DFT results

Calculations on dissociative electron ionisation of an isolated SiH(SiH3)2 molecule into Si(SiH3)2⁺, atomic hydrogen and 2 outgoing electrons with ωB97M-V//ωB97X-D3(BJ) (remark: not checked against measurements) yield a thermochemical threshold energy at 0 K of 10.80 eV. Calculations on the gas-phase dissociative ionization e⁻ + ZrCp(NH2) → ZrCp⁺ + NH2 + 2 e⁻ with r2SCAN-D4//ωB97X-D3(BJ) (remark: not checked against measurements) yield a thermochemical threshold energy at 0 K of 9.71 eV. With ωB97M-V//ωB97X-D3(BJ), we obtain for the electron-attachment-induced fragmentation of vapor-phase TeOF into TeF⁻ and neutral O (remark: not checked against measurements) a thermochemical threshold energy at 0 K of 1.64 eV. Calculations on the gas-phase dissociative electron attachment e⁻ + dmae → (CH3)2NCH2CHO + H⁻ (parent molecule: 2-dimethylaminoethoxyl radical) with B2GP-PLYP-D3(BJ)//ωB97X-D3(BJ) (remark: not checked against measurements) yield a thermochemical threshold energy at 0 K of 0.12 eV. Calculations on the gas-phase DEA reaction WSCl4 + e⁻ → WSCl3 + Cl⁻ with ωB97M-V//ωB97X-D3(BJ) (remark: not checked against measurements) yield a thermochemical threshold energy at 0 K of -0.82 eV. With ωB97M-V//ωB97X-D3(BJ), we obtain for the gas-phase DEA reaction FeF2(CO)3 + e⁻ → FeF(CO)3 + F⁻ (remark: not checked against measurements; far from the other functionals; a ground state's spin is unsure) a thermochemical threshold energy at 0 K of 0.89 eV. Calculations on the dissociative (e,2e) reaction of gas-phase MnO2Cl leading to neutral MnO2 and the Cl⁺ ion with ωB97M-V//ωB97X-D3(BJ) (remark: not checked against measurements; a ground state's spin is unsure) yield a thermochemical threshold energy at 0 K of 16.10 eV. With B2GP-PLYP-D3(BJ)//ωB97X-D3(BJ), we obtain for the gas-phase dissociative electron attachment e⁻ + TaCl5(SMe2) → TaCl4(SMe2)⁻ + Cl (remark: not checked against measurements) a thermochemical threshold energy at 0 K of 2.15 eV. Calculations on the gas-phase dissociative ionization e⁻ + BMe3(AsH3) → BMe2(AsH3) + CH3⁺ + 2 e⁻ with PBE0-D3(BJ)//ωB97X-D3(BJ) (remark: not checked against measurements) yield a thermochemical threshold energy at 0 K of 13.72 eV. With B2GP-PLYP-D3(BJ)//ωB97X-D3(BJ), we obtain for the dipolar dissociation (DD) channel e⁻ + BCl2Br → Br⁻ + [BCl2]⁺ + e⁻ (gas phase) (remark: not checked against measurements) a thermochemical threshold energy at 0 K of 8.28 eV. Calculations on the gas-phase ion-pair formation e⁻ + CH2FCH=CH2 → allyl⁺ + F⁻ + e⁻ (parent molecule: 3-fluoropropene, allyl: allyl radical) with r2SCAN-D4//ωB97X-D3(BJ) (remark: not checked against measurements) yield a thermochemical threshold energy at 0 K of 8.93 eV. With r2SCAN-D4//ωB97X-D3(BJ), we obtain for the gas-phase dissociative electron attachment e⁻ + SiCl(OH)2 → SiCl(OH)⁻ + OH (remark: not checked against measurements) a thermochemical threshold energy at 0 K of 3.05 eV. Calculations on the gas-phase dissociative electron attachment e⁻ + PHEt → PEt + H⁻ with B2GP-PLYP-D3(BJ)//ωB97X-D3(BJ) (remark: not checked against measurements) yield a thermochemical threshold energy at 0 K of 2.63 eV. With CCSD(T)//ωB97X-D3(BJ), we obtain for the gas-phase dissociative ionization e⁻ + GeH3(tBu) → GeH3⁺ + tBu + 2 e⁻ (remark: not checked against measurements) a thermochemical threshold energy at 0 K of 11.01 eV. Calculations on the gas-phase DEA reaction HfF4(AsH3) + e⁻ → HfF3(AsH3) + F⁻ with B2GP-PLYP-D3(BJ)//ωB97X-D3(BJ) (remark: not checked against measurements) yield a thermochemical threshold energy at 0 K of 3.65 eV. With r2SCAN-D4//ωB97X-D3(BJ), we obtain for the gas-phase dissociative ionization e⁻ + PMe2(NEt2) → PMe(NEt2)⁺ + CH3 + 2 e⁻ (remark: not checked against measurements) a thermochemical threshold energy at 0 K of 8.75 eV. With PBE0-D3(BJ)//ωB97X-D3(BJ), we obtain for the gas-phase ion-pair formation e⁻ + CF3CH=CF2 → CF3CCF2⁺ (rearranged) + H⁻ + e⁻ (parent molecule: 1,1,3,3,3-pentafluoropropene) (remark: not checked against measurements) a thermochemical threshold energy at 0 K of 11.94 eV. Calculations on the gas-phase ion-pair formation e⁻ + ZrCpH3 → ZrH3⁺ + Cp⁻ + e⁻ with r2SCAN-D4//ωB97X-D3(BJ) (remark: not checked against measurements) yield a thermochemical threshold energy at 0 K of 10.33 eV. With B2GP-PLYP-D3(BJ)//ωB97X-D3(BJ), we obtain for the gas-phase dissociative ionization e⁻ + BCl3(NH3) → BCl3 + NH3⁺ + 2 e⁻ (remark: not checked against measurements) a thermochemical threshold energy at 0 K of 11.02 eV. Calculations on the gas-phase dissociative ionization e⁻ + MgH(NMe2) → Mg(NMe2)⁺ + H + 2 e⁻ with CCSD(T)//ωB97X-D3(BJ) (remark: not checked against measurements; a ground state's spin is unsure) yield a thermochemical threshold energy at 0 K of 9.96 eV. With PBE0-D3(BJ)//ωB97X-D3(BJ), we obtain for the gas-phase dissociative ionization e⁻ + SnMe3(tBu) → SnMe2(tBu) + CH3⁺ + 2 e⁻ (remark: not checked against measurements) a thermochemical threshold energy at 0 K of 12.86 eV. Calculations on the gas-phase DEA reaction WHCl + e⁻ → WH + Cl⁻ with r2SCAN-D4//ωB97X-D3(BJ) (remark: not checked against measurements) yield a thermochemical threshold energy at 0 K of 0.83 eV. Calculations on the gas-phase dissociative ionization e⁻ + Hf(NH2)2(NMe2)2 → Hf(NH2)2(NMe2)⁺ + NMe2 + 2 e⁻ with B2GP-PLYP-D3(BJ)//ωB97X-D3(BJ) (remark: not checked against measurements) yield a thermochemical threshold energy at 0 K of 9.70 eV. With r2SCAN-D4//ωB97X-D3(BJ), we obtain for the gas-phase dissociative ionization e⁻ + AuMe(N2) → Au(N2) + CH3⁺ + 2 e⁻ (remark: not checked against measurements; a ligand is only loosely held, with no true bond) a thermochemical threshold energy at 0 K of 13.56 eV. With r2SCAN-D4//ωB97X-D3(BJ), we obtain for the gas-phase dissociative ionization e⁻ + SiBr(NMe2)3 → SiBr(NMe2)2 + NMe2⁺ + 2 e⁻ (remark: not checked against measurements; a ground state's spin is unsure; the ion is taken intact, though it has a lower isomer) a thermochemical threshold energy at 0 K of 12.37 eV. With ωB97M-V//ωB97X-D3(BJ), we obtain for the gas-phase reaction of Ir(SiH3) with a free electron to produce Ir and the SiH3⁻ anion (remark: not checked against measurements) a thermochemical threshold energy at 0 K of 1.59 eV. Calculations on the gas-phase ion-pair formation e⁻ + Mo(CO)3(CNMe) → Mo(CO)3⁺ + CNMe⁻ (as loosely held pieces) + e⁻ (CNMe: methyl isocyanide) with ωB97M-V//ωB97X-D3(BJ) (remark: not checked against measurements; far from the other functionals) yield a thermochemical threshold energy at 0 K of 9.61 eV. With ωB97M-V//ωB97X-D3(BJ), we obtain for the gas-phase dissociative ionization e⁻ + PMe2(NCO) → PMe2 + NCO⁺ + 2 e⁻ (remark: not checked against measurements) a thermochemical threshold energy at 0 K of 15.58 eV. With r2SCAN-D4//ωB97X-D3(BJ), we obtain for the gas-phase dissociative ionization e⁻ + GaH(NMe2) → GaH + NMe2⁺ + 2 e⁻ (remark: not checked against measurements; a ground state's spin is unsure; the ion is taken intact, though it has a lower isomer) a thermochemical threshold energy at 0 K of 10.31 eV. Calculations on the gas-phase dissociative ionization e⁻ + OtBu → Me2CO⁺ + CH3 + 2 e⁻ (parent molecule: tert-butoxyl radical) with CCSD(T)//ωB97X-D3(BJ) (remark: not checked against measurements) yield a thermochemical threshold energy at 0 K of 9.74 eV. With r2SCAN-D4//ωB97X-D3(BJ), we obtain for the gas-phase dissociative electron attachment e⁻ + Mo(CO)5(CNMe) → Mo(CO)5⁻ + CNMe (CNMe: methyl isocyanide) (remark: not checked against measurements) a thermochemical threshold energy at 0 K of -0.22 eV. Calculations on the electron-induced dipolar dissociation of gaseous Al(SH)3 into Al(SH)2⁺ and SH⁻ with ωB97M-V//ωB97X-D3(BJ) (remark: not checked against measurements) yield a thermochemical threshold energy at 0 K of 8.79 eV.